formula  space group  system  theory  average outward breathing displacement of the defect's nearest neighbours [Å]  greatest distance moved by any host atom [Å]
CdPbSeTe  R3m, rhombohedral  V_Te⁰, 28 atoms/cell  r²SCAN  -0.115  0.465
ordered In₀.₅Al₀.₅Sb  P4̄m2, tetragonal  In_Al⁰, 32 atoms/cell  PBEsol  0.120  0.120
In2AlAs3  P3m1  neutral In-on-As antisite (next to 1 Al and 3 In), 24-atom cell  PBE  0.129  0.259
χ-Co₃W  -  Co_W⁰, 24 atoms/cell  PBE  -0.019  0.027
ordered Mg₀.₄Hg₀.₂Zn₀.₄Te  Cm, monoclinic  Mg_Te⁰ (site 1 of 5), 30 atoms/cell  PBE  -0.019  1.886
La3Al11  C2/m  neutral La vacancy (site 2 of 2), 28-atom cell  r²SCAN  -0.042  0.108
Pd6GeSi2  P3  neutral Si vacancy (site 2 of 2), 27-atom cell  PBE  -0.044  0.201
FeN  I-4m2  neutral Fe vacancy, under +2.4% of biaxial strain in the (001) plane, 32-atom cell  PBEsol  0.280  0.280
ordered Ge₀.₅Si₂.₅N₄  I4̄, tetragonal  V_Si⁰ (site 2 of 2), 56 atoms/cell  LDA  0.201  0.266
ordered Zr₀.₅Ti₀.₅Se₁.₅Te₀.₅  Pm, monoclinic  V_Se⁰ (site 2 of 3), 24 atoms/cell  PBE+D3(BJ)  0.330  0.352
Fe₄HfSc  F4̄3m, cubic  Sc_Fe⁰, 24 atoms/cell  PBEsol  0.069  0.088
Hg2Zn3S4Se  Cm  neutral Zn-on-Hg antisite (next to 4 S), 30-atom cell  PBEsol  -0.177  0.201
marcasite-type FeP2  Pnnm  neutral Fe vacancy, 24-atom cell  r²SCAN  -0.047  0.158
RuWN  P4/nmm, tetragonal  V_Ru⁰, 24 atoms/cell  r²SCAN  -0.111  0.665
HgZnS2  R3m  neutral S-on-Hg antisite, 28-atom cell  PBE  -0.060  0.266
AlNb₂TiC₂  P3m1, trigonal  V_Al⁰ (next to 6 Al, 3 Nb and 3 Ti), 48 atoms/cell  PBEsol  -0.013  0.084